Computed values

surface dissociation step Al(C₂H₅)Br₂* + * → Al(C₂H₅)Br* + Br* on Al/Sc-terminated Al₃Sc(111) by rev-vdW-DF2 (remark: this method missed its lab check) -> activation barrier from the adsorbed reactant 0.10 eV, energy of the transition state relative to the gas-phase reactant -1.95 eV
the reaction Mo(NH3)Br* → Mo(NH3)* + Br* on Mo/N-terminated β-Mo2N(001) by optB88-vdW//rev-vdW-DF2 (remark: the same calculation in rev-vdW-DF2 missed its lab check) -> activation barrier from the adsorbed reactant 0.13 eV
reaction Al(N(CH3)2)2(Me-amd)* → Al(N(CH3)2)(Me-amd)* + N(CH3)2* on Al-terminated θ-CuAl2(001), Me-amd: N,N'-dimethylacetamidinate by r²SCAN+rVV10//rev-vdW-DF2 (remark: the same calculation in rev-vdW-DF2 missed its lab check) -> activation barrier from the adsorbed reactant 1.31 eV, energy of the transition state relative to the gas-phase reactant -1.57 eV
reaction Ir(EtCp)* → Ir* + (EtCp)* on Al/Ir-terminated IrAl(110) by rev-vdW-DF2 (remark: this method missed its lab check; the barrier may be too low, as DFT didn't follow the whole path; a much lower path may exist; DFT didn't follow the whole path) -> activation barrier from the adsorbed reactant 2.22 eV
the reaction MoO(OH)I2* → MoO2I2* + H* on Mo(321) by optB88-vdW//rev-vdW-DF2 (remark: the same calculation in rev-vdW-DF2 missed its lab check; a bond is so stretched that an adsorbate may be little more than its pieces; the barrier may be far too high, as the path may not begin at the reactant's lowest pose) -> activation barrier from the adsorbed reactant 0.88 eV
surface dissociation step Hf(NH₂)Br* + * → Hf(NH₂)* + Br* on Hf/N-terminated HfN(100) by rev-vdW-DF2 (remark: this method missed its lab check; the program warned about an electronic state; the top lies below the separated reactants or products) -> activation barrier from the adsorbed reactant 0.96 eV
reaction Ta(N(CH3)2)3(NH3)* → Ta(N(CH3)2)3(NH2)* + H* on N-terminated ε-TaN(10-11) by optB88-vdW//rev-vdW-DF2 (remark: the same calculation in rev-vdW-DF2 missed its lab check) -> activation barrier from the adsorbed reactant 0.48 eV
reaction Rh(CH₂CHCH₂)(CH₂CCH₂)* → Rh(CH₂CHCH₂)* + CH₂CCH₂* on Si-terminated MnP-type RhSi(011) (axes b < a < c) by RPBE//rev-vdW-DF2 -> activation barrier from the adsorbed reactant 0.82 eV
CF₂C(O)O(ads) → CFC(O)O(ads) + F(ads) on the Ir(111) surface by rev-vdW-DF2 (remark: this method missed its lab check) -> activation barrier from the adsorbed reactant 0.46 eV
dissociation step c-CH(SiI₃)CHCHCHCH(ad) → c-C5H5(ad) + SiI₃(ad) on the Si-terminated (011) facet of PtSi (axis convention b < a < c) by r²SCAN+rVV10//rev-vdW-DF2 (remark: the same calculation in rev-vdW-DF2 missed its lab check) -> activation barrier from the adsorbed reactant 1.48 eV, energy of the transition state relative to the gas-phase reactant -1.25 eV
SiH₂F* dissociation to SiHF* and H* on C54-phase TiSi₂(131) with mixed Si/Ti termination (indexed with a < b < c) by optB88-vdW//rev-vdW-DF2 (remark: the same calculation in rev-vdW-DF2 missed its lab check) -> activation barrier from the adsorbed reactant 0.55 eV
cyclo[C(CH₂CH₃)(SiI)CHCHCHCH](ads) → cyclo[C(CH₂CH₃)(Si)CHCHCHCH](ads) + I(ads) over Si-terminated NiSi₂ (111) by RPBE//rev-vdW-DF2 -> activation barrier from the adsorbed reactant 0.15 eV
dissociation step c-CH(O)CHCHCHCH(ad) → c-C5H5(ad) + O(ad) on tungsten (110) by r²SCAN+rVV10//rev-vdW-DF2 (remark: the same calculation in rev-vdW-DF2 missed its lab check) -> activation barrier from the adsorbed reactant 0.28 eV
Ti(CH₃)Br₃* decomposition to TiBr₃* + CH₃* on an Al-terminated γ-TiAl(110) slab by rev-vdW-DF2 (remark: this method missed its lab check) -> activation barrier from the adsorbed reactant 0.62 eV
CH₂CH₂I(ads) → C₂H₄(ads) + I(ads) on the Ni(111) surface by optB88-vdW//rev-vdW-DF2 (remark: the same calculation in rev-vdW-DF2 missed its lab check; the saddle is mainly another motion than the bond's breaking) -> activation barrier from the adsorbed reactant 0.10 eV
splitting of adsorbed SiCl₃F into adsorbed SiCl₂F and one chlorine adatom on the silicon-terminated (101̄1) plane of hexagonal MoSi₂ by RPBE//rev-vdW-DF2 (remark: the reactant is unbound in this method, so this means little) -> activation barrier from the adsorbed reactant 1.01 eV